Ge2InLa3 (Immm, No. 71) | r2SCAN | volume: 29.0 Å³/atom
Ti7Zn3 (C2/m, No. 12) | r2SCAN | volume: 16.1 Å³/atom
I6NpPu (C2/c, No. 15) | r²SCAN+rVV10 | volume: 45.0 Å³/atom
Ag2PdZn9 (P-1, No. 2) | r2SCAN | volume: 14.5 Å³/atom
HfSnTi2 (Cmcm, No. 63) | r2SCAN | volume: 19.8 Å³/atom
Ba2NpO6Ta (C2/m, No. 12) | r²SCAN+U | volume: 15.9 Å³/atom
La2Li3PaSe6 (C2/m, No. 12) | r²SCAN+rVV10 | volume: 24.8 Å³/atom
Br4GaK2Tl (P2/m, No. 10) | r²SCAN+rVV10 | volume: 34.2 Å³/atom
Cd2Cl7CsRb2 (I4/mmm, No. 139) | r²SCAN+rVV10 | volume: 29.8 Å³/atom
Br8Na2SrU (P2/m, No. 10) | r²SCAN+U | volume: 35.1 Å³/atom
Al3AuGe2Y3 (P-62m, No. 189) | r2SCAN | volume: 20.3 Å³/atom
Ti4WAl3 (P4/mmm) | r2SCAN | volume: 15.9 Å³/atom
Au3HfSc2 (Cmmm, No. 65) | r2SCAN | volume: 19.4 Å³/atom
Ba3PuSe7 (Imm2, No. 44) | r²SCAN+rVV10 | volume: 30.6 Å³/atom
LiBiCu2O4 (P4/nmm) | r2SCAN | volume: 12.5 Å³/atom
CrMg6O8V (P4/mmm, No. 123) | r²SCAN+U | volume: 9.6 Å³/atom
C10H21Cl2N3OPt (P-1, No. 2) | r²SCAN+rVV10 | volume: 8.9 Å³/atom
HfPu3Te8Tl3 (R-3m, No. 166) | r²SCAN+rVV10 | volume: 36.5 Å³/atom
Cu2PdTe6 (P-31m) | r²SCAN+rVV10 | volume: 23.7 Å³/atom
Pd8SbSi2 (C2/m, No. 12) | r2SCAN | volume: 15.3 Å³/atom
Mo3TaW5 (P-1, No. 2) | r2SCAN | volume: 16.0 Å³/atom
S8TcTl3U3 (R-3m, No. 166) | r²SCAN+rVV10 | volume: 26.2 Å³/atom
CmPo2O5Br (I4/mmm) | r2SCAN | volume: 16.4 Å³/atom
YFeGa (C2/m) | r2SCAN | volume: 19.4 Å³/atom